Relaxed structures from a DFT study of an adlayer of acac on Ir(100)

They can include metastable forms and reference structures, such as a clean host or a free molecule. Learned potentials proposed many of the starting structures, and made any amorphous part.

A slab (C50H70Ir125O20), relaxed in rev-vdW-DF2 with the first 75 atoms held:
265
Lattice="13.643 0 0 0 13.643 0 0 0 27.5" pbc="T T F"
Ir 0 0 6
Ir 2.729 0 6
Ir 5.457 0 6
Ir 8.186 0 6
Ir 10.914 0 6
Ir 0 2.729 6
Ir 2.729 2.729 6
Ir 5.457 2.729 6
Ir 8.186 2.729 6
Ir 10.914 2.729 6
Ir 0 5.457 6
Ir 2.729 5.457 6
Ir 5.457 5.457 6
Ir 8.186 5.457 6
Ir 10.914 5.457 6
Ir 0 8.186 6
Ir 2.729 8.186 6
Ir 5.457 8.186 6
Ir 8.186 8.186 6
Ir 10.914 8.186 6
Ir 0 10.914 6
Ir 2.729 10.914 6
Ir 5.457 10.914 6
Ir 8.186 10.914 6
Ir 10.914 10.914 6
Ir 1.364 1.364 7.929
Ir 4.093 1.364 7.929
Ir 6.822 1.364 7.929
Ir 9.55 1.364 7.929
Ir 12.279 1.364 7.929
Ir 1.364 4.093 7.929
Ir 4.093 4.093 7.929
Ir 6.822 4.093 7.929
Ir 9.55 4.093 7.929
Ir 12.279 4.093 7.929
Ir 1.364 6.822 7.929
Ir 4.093 6.822 7.929
Ir 6.822 6.822 7.929
Ir 9.55 6.822 7.929
Ir 12.279 6.822 7.929
Ir 1.364 9.55 7.929
Ir 4.093 9.55 7.929
Ir 6.822 9.55 7.929
Ir 9.55 9.55 7.929
Ir 12.279 9.55 7.929
Ir 1.364 12.279 7.929
Ir 4.093 12.279 7.929
Ir 6.822 12.279 7.929
Ir 9.55 12.279 7.929
Ir 12.279 12.279 7.929
Ir 0 0 9.859
Ir 2.729 0 9.859
Ir 5.457 0 9.859
Ir 8.186 0 9.859
Ir 10.914 0 9.859
Ir 0 2.729 9.859
Ir 2.729 2.729 9.859
Ir 5.457 2.729 9.859
Ir 8.186 2.729 9.859
Ir 10.914 2.729 9.859
Ir 0 5.457 9.859
Ir 2.729 5.457 9.859
Ir 5.457 5.457 9.859
Ir 8.186 5.457 9.859
Ir 10.914 5.457 9.859
Ir 0 8.186 9.859
Ir 2.729 8.186 9.859
Ir 5.457 8.186 9.859
Ir 8.186 8.186 9.859
Ir 10.914 8.186 9.859
Ir 0 10.914 9.859
Ir 2.729 10.914 9.859
Ir 5.457 10.914 9.859
Ir 8.186 10.914 9.859
Ir 10.914 10.914 9.859
Ir 1.354 1.347 11.794
Ir 12.277 1.318 11.833
Ir 4.118 1.404 11.847
Ir 6.821 1.417 11.793
Ir 9.55 1.375 11.763
Ir 1.369 4.04 11.834
Ir 4.086 4.077 11.794
Ir 6.846 4.132 11.848
Ir 9.552 4.149 11.797
Ir 12.278 4.103 11.762
Ir 1.366 6.832 11.762
Ir 4.097 6.773 11.837
Ir 6.814 6.806 11.793
Ir 9.577 6.862 11.845
Ir 12.28 6.876 11.794
Ir 6.823 9.501 11.829
Ir 9.543 9.533 11.793
Ir 1.366 9.605 11.798
Ir 4.092 9.56 11.762
Ir 12.305 9.59 11.848
Ir 9.556 12.228 11.835
Ir 1.389 12.319 11.848
Ir 4.093 12.334 11.796
Ir 6.822 12.289 11.76
Ir 12.271 12.264 11.795
Ir 8.17 0.036 13.55
Ir 13.632 5.493 13.546
Ir 5.445 10.953 13.547
Ir 10.895 2.772 13.555
Ir 2.712 8.226 13.554
Ir 5.473 0.018 13.666
Ir 2.719 2.698 13.725
Ir 5.483 2.687 13.693
Ir 8.2 2.747 13.667
Ir 5.445 5.43 13.726
Ir 8.215 5.414 13.691
Ir 10.934 5.478 13.67
Ir 10.938 8.148 13.693
Ir 0.016 8.205 13.669
Ir 8.179 8.161 13.717
Ir 0.03 10.873 13.693
Ir 2.747 10.935 13.671
Ir 10.904 10.887 13.727
Ir 2.752 13.603 13.695
Ir 13.632 13.625 13.724
Ir 10.884 0.106 13.794
Ir 13.616 2.832 13.794
Ir 2.704 5.56 13.793
Ir 5.431 8.292 13.794
Ir 8.162 11.015 13.79
O 13.043 1.332 15.202
O 2.148 4.039 15.199
O 4.865 6.785 15.198
O 7.608 9.503 15.197
O 10.322 12.234 15.199
O 2.923 1.204 15.425
O 5.665 3.929 15.425
O 8.316 6.662 15.407
O 11.131 9.401 15.427
O 0.126 12.128 15.41
C 11.659 1.102 15.516
C 0.765 3.811 15.516
C 3.482 6.553 15.514
C 6.225 9.276 15.515
C 8.939 11.997 15.515
C 10.97 2.455 15.584
C 0.097 5.166 15.571
C 2.792 7.904 15.582
C 5.552 10.632 15.572
C 8.256 13.348 15.577
O 8.583 2.578 15.734
O 11.373 5.41 15.74
O 0.406 8.036 15.738
O 3.181 10.838 15.74
O 5.879 13.55 15.735
H 8.954 0.379 16.092
H 11.656 3.139 16.105
H 0.803 5.838 16.077
H 3.479 8.586 16.103
H 6.252 11.312 16.079
C 9.691 2.479 16.32
H 9.311 4.651 16.329
C 12.475 5.246 16.318
C 1.515 7.931 16.321
H 1.071 10.106 16.342
C 4.285 10.693 16.318
C 6.984 13.409 16.317
C 3.245 1.179 16.73
H 5.71 1.827 16.678
H 1.129 2.062 16.719
C 5.984 3.905 16.73
H 3.884 4.81 16.707
C 8.752 6.619 16.68
H 11.234 7.307 16.683
H 6.612 7.535 16.719
C 11.449 9.393 16.732
H 9.33 10.255 16.72
C 0.552 12.088 16.686
H 3.008 12.74 16.658
H 12.072 13.014 16.723
C 11.554 0.316 16.799
C 0.646 3.025 16.798
H 3.155 3.241 16.844
C 3.382 5.762 16.794
H 5.906 5.966 16.82
C 6.113 8.49 16.797
C 8.831 11.21 16.798
H 11.348 11.454 16.822
H 0.369 0.499 16.87
H 8.578 8.675 16.865
H 10.518 0.085 17.054
H 13.246 2.836 17.06
H 2.346 5.548 17.064
H 5.074 8.281 17.058
H 7.792 11.001 17.057
C 9.074 5.273 17.191
C 0.875 10.743 17.203
C 6.177 2.565 17.326
C 11.659 8.062 17.34
C 3.456 13.481 17.316
C 3.304 2.345 17.432
H 7.244 2.345 17.402
C 6.049 5.079 17.422
C 8.776 7.765 17.416
C 11.501 10.568 17.423
C 0.571 13.234 17.422
H 4.525 13.278 17.404
H 12.727 7.874 17.46
H 11.992 0.884 17.634
H 1.112 3.578 17.629
H 3.842 6.322 17.624
H 6.567 9.048 17.631
H 9.284 11.774 17.628
H 8.195 4.844 17.682
H 0.014 10.334 17.739
C 9.7 2.407 17.831
C 12.487 5.165 17.827
C 1.533 7.858 17.832
C 4.298 10.609 17.827
C 6.99 13.335 17.827
H 9.91 5.288 17.891
H 1.739 10.759 17.869
H 9.443 1.394 18.172
H 10.696 2.622 18.236
H 12.095 4.191 18.156
H 13.503 5.244 18.23
H 1.203 6.866 18.175
H 2.544 8.002 18.229
H 3.933 9.625 18.156
H 5.311 10.716 18.231
H 6.699 12.327 18.159
H 7.991 13.513 18.237
H 6.278 0.395 18.268
H 5.739 2.506 18.324
H 8.97 3.094 18.268
H 11.851 5.934 18.272
H 11.186 8 18.322
H 0.856 8.594 18.275
H 3.643 11.361 18.273
H 3.007 13.409 18.307
C 6.055 5.363 18.849
C 3.341 2.609 18.859
C 8.827 7.97 18.851
C 11.492 10.848 18.851
C 0.629 13.442 18.855
O 3.094 3.766 19.244
O 5.773 6.516 19.214
O 11.191 11.998 19.215
O 0.413 0.944 19.29
O 8.613 9.116 19.285
H 4.435 0.849 19.621
H 7.178 3.634 19.638
H 12.62 9.127 19.65
H 8.507 5.978 19.685
H 0.287 11.466 19.712
H 10.181 6.548 19.784
C 9.126 6.866 19.848
H 1.977 11.991 19.759
C 3.652 1.562 19.914
C 6.378 4.335 19.917
C 11.813 9.823 19.922
C 0.934 12.338 19.852
H 2.731 1.002 20.137
H 5.468 3.755 20.134
H 10.903 9.24 20.135
H 3.948 2.081 20.834
H 6.654 4.871 20.834
H 12.08 10.361 20.84
H 8.94 7.258 20.855
H 0.786 12.739 20.861

A slab (C50H70Ir125O20), relaxed in rev-vdW-DF2 with the first 75 atoms held:
265
Lattice="13.643 0 0 0 13.643 0 0 0 27.5" pbc="T T F"
Ir 0 0 6
Ir 2.729 0 6
Ir 5.457 0 6
Ir 8.186 0 6
Ir 10.914 0 6
Ir 0 2.729 6
Ir 2.729 2.729 6
Ir 5.457 2.729 6
Ir 8.186 2.729 6
Ir 10.914 2.729 6
Ir 0 5.457 6
Ir 2.729 5.457 6
Ir 5.457 5.457 6
Ir 8.186 5.457 6
Ir 10.914 5.457 6
Ir 0 8.186 6
Ir 2.729 8.186 6
Ir 5.457 8.186 6
Ir 8.186 8.186 6
Ir 10.914 8.186 6
Ir 0 10.914 6
Ir 2.729 10.914 6
Ir 5.457 10.914 6
Ir 8.186 10.914 6
Ir 10.914 10.914 6
Ir 1.364 1.364 7.929
Ir 4.093 1.364 7.929
Ir 6.822 1.364 7.929
Ir 9.55 1.364 7.929
Ir 12.279 1.364 7.929
Ir 1.364 4.093 7.929
Ir 4.093 4.093 7.929
Ir 6.822 4.093 7.929
Ir 9.55 4.093 7.929
Ir 12.279 4.093 7.929
Ir 1.364 6.822 7.929
Ir 4.093 6.822 7.929
Ir 6.822 6.822 7.929
Ir 9.55 6.822 7.929
Ir 12.279 6.822 7.929
Ir 1.364 9.55 7.929
Ir 4.093 9.55 7.929
Ir 6.822 9.55 7.929
Ir 9.55 9.55 7.929
Ir 12.279 9.55 7.929
Ir 1.364 12.279 7.929
Ir 4.093 12.279 7.929
Ir 6.822 12.279 7.929
Ir 9.55 12.279 7.929
Ir 12.279 12.279 7.929
Ir 0 0 9.859
Ir 2.729 0 9.859
Ir 5.457 0 9.859
Ir 8.186 0 9.859
Ir 10.914 0 9.859
Ir 0 2.729 9.859
Ir 2.729 2.729 9.859
Ir 5.457 2.729 9.859
Ir 8.186 2.729 9.859
Ir 10.914 2.729 9.859
Ir 0 5.457 9.859
Ir 2.729 5.457 9.859
Ir 5.457 5.457 9.859
Ir 8.186 5.457 9.859
Ir 10.914 5.457 9.859
Ir 0 8.186 9.859
Ir 2.729 8.186 9.859
Ir 5.457 8.186 9.859
Ir 8.186 8.186 9.859
Ir 10.914 8.186 9.859
Ir 0 10.914 9.859
Ir 2.729 10.914 9.859
Ir 5.457 10.914 9.859
Ir 8.186 10.914 9.859
Ir 10.914 10.914 9.859
Ir 1.354 1.348 11.799
Ir 12.278 1.314 11.838
Ir 6.813 1.414 11.808
Ir 9.544 1.374 11.772
Ir 1.367 4.042 11.836
Ir 4.103 4.066 11.808
Ir 9.547 4.144 11.793
Ir 12.277 4.102 11.766
Ir 1.362 6.828 11.761
Ir 4.069 6.791 11.789
Ir 6.827 6.813 11.771
Ir 12.285 6.874 11.799
Ir 6.833 9.499 11.825
Ir 9.549 9.532 11.792
Ir 1.368 9.606 11.797
Ir 4.097 9.558 11.761
Ir 12.312 9.589 11.847
Ir 9.553 12.232 11.832
Ir 4.095 12.339 11.802
Ir 6.819 12.29 11.765
Ir 12.273 12.264 11.793
Ir 4.119 1.411 11.863
Ir 6.841 4.117 11.852
Ir 9.582 6.855 11.852
Ir 1.389 12.319 11.853
Ir 2.728 8.215 13.546
Ir 8.16 0.033 13.567
Ir 10.891 2.767 13.557
Ir 5.444 5.44 13.629
Ir 13.627 5.499 13.56
Ir 5.442 10.945 13.55
Ir 2.699 2.702 13.73
Ir 8.207 2.749 13.673
Ir 8.188 5.41 13.696
Ir 10.932 5.475 13.671
Ir 10.953 8.141 13.693
Ir 0.034 8.205 13.673
Ir 8.184 8.15 13.717
Ir 0.031 10.877 13.698
Ir 2.749 10.93 13.669
Ir 10.912 10.886 13.711
Ir 2.756 13.601 13.699
Ir 5.478 13.64 13.678
Ir 13.628 13.618 13.736
Ir 10.878 0.103 13.791
Ir 5.493 2.804 13.76
Ir 13.606 2.83 13.798
Ir 2.716 5.554 13.784
Ir 5.439 8.264 13.772
Ir 8.163 11.007 13.778
O 13.023 1.32 15.209
O 2.129 4.05 15.198
O 4.931 6.696 15.179
O 7.593 9.485 15.178
O 10.339 12.232 15.186
O 2.947 1.205 15.413
O 8.417 6.669 15.398
O 11.125 9.38 15.408
O 0.182 12.121 15.444
C 11.637 1.087 15.521
C 0.746 3.824 15.516
C 3.548 6.492 15.505
C 6.213 9.239 15.497
C 8.963 11.969 15.508
C 10.954 2.441 15.59
C 0.066 5.18 15.592
C 2.877 7.847 15.561
C 5.531 10.592 15.572
C 8.233 13.287 15.593
O 11.322 5.304 15.736
O 0.512 8.122 15.746
O 3.153 10.767 15.737
O 8.567 2.599 15.754
O 5.681 2.829 15.783
O 5.867 13.547 15.769
H 8.887 0.36 16.114
H 11.652 3.11 16.11
H 0.76 5.852 16.118
H 3.58 8.529 16.061
H 6.232 11.262 16.088
C 9.678 2.494 16.332
C 12.428 5.205 16.325
H 12.106 7.365 16.342
C 1.615 7.931 16.313
C 4.261 10.636 16.316
C 6.951 13.281 16.34
H 5.958 5.346 16.568
H 9.492 10.221 16.594
H 2.885 12.72 16.623
C 3.234 1.145 16.725
H 1.153 2.081 16.705
H 8.365 4.575 16.664
H 3.944 4.727 16.652
C 8.718 6.644 16.706
H 6.547 7.439 16.657
C 11.55 9.333 16.684
H 0.433 10.015 16.662
C 8.914 11.119 16.745
C 0.506 12.111 16.75
H 12.023 12.994 16.741
C 11.514 0.302 16.804
C 0.643 3.029 16.793
C 3.459 5.689 16.774
C 6.109 8.423 16.759
H 8.66 8.703 16.797
H 0.346 0.529 16.861
H 3.165 3.202 16.872
H 11.371 11.389 16.869
H 10.47 0.084 17.04
H 13.25 2.804 17.05
C 6.014 3.285 16.975
H 5.07 8.254 17.044
H 7.907 10.79 16.985
H 2.429 5.498 17.081
C 11.852 7.985 17.2
H 9.94 5.043 17.334
C 8.879 5.3 17.294
C 0.782 10.785 17.346
H 4.462 13.167 17.278
C 3.401 13.425 17.272
C 6.06 4.601 17.357
C 8.797 7.816 17.399
C 11.567 10.479 17.421
C 0.524 13.281 17.45
H 7.244 1.698 17.515
C 3.295 2.297 17.451
H 1.855 10.666 17.507
H 11.944 0.871 17.643
H 1.092 3.589 17.629
H 3.974 6.229 17.584
H 6.6 8.948 17.594
H 9.321 11.666 17.609
H 10.958 7.562 17.67
H 5.525 1.439 17.845
C 9.678 2.445 17.842
C 12.428 5.125 17.835
C 1.639 7.839 17.821
C 4.276 10.54 17.826
C 6.956 12.976 17.827
C 6.333 2.163 17.899
H 12.674 7.995 17.918
H 6.966 11.896 18.008
H 1.182 6.893 18.149
H 9.474 1.42 18.188
H 12.216 4.098 18.167
H 13.411 5.377 18.25
H 2.662 7.845 18.213
H 3.861 9.575 18.15
H 5.294 10.597 18.225
H 10.656 2.716 18.256
H 8.898 3.09 18.256
H 8.472 5.255 18.306
H 11.664 5.776 18.27
H 1.061 8.65 18.275
H 0.28 10.675 18.308
H 3.66 11.322 18.282
H 3.005 13.348 18.286
H 6.083 13.383 18.338
H 7.869 13.356 18.305
C 6.076 5.189 18.691
O 5.891 6.418 18.792
C 8.776 8.094 18.825
H 6.499 2.452 18.936
C 3.321 2.555 18.879
C 11.583 10.679 18.857
C 0.56 13.548 18.875
O 8.475 9.243 19.193
O 0.283 1.056 19.261
O 3.086 3.715 19.265
O 11.34 11.818 19.293
H 4.326 0.738 19.644
H 9.898 6.372 19.63
H 1.716 11.832 19.641
H 11.233 8.697 19.696
H 12.92 9.23 19.781
C 3.598 1.504 19.939
C 9.084 7.063 19.895
C 11.873 9.572 19.854
C 0.898 12.508 19.928
C 6.276 4.441 20.001
H 7.237 3.904 20.051
H 8.176 6.47 20.085
H 0 11.905 20.13
H 2.648 1.01 20.192
H 5.462 3.725 20.177
H 3.949 2.016 20.845
H 6.247 5.189 20.803
H 9.333 7.595 20.822
H 11.701 9.967 20.862
H 1.157 13.031 20.857
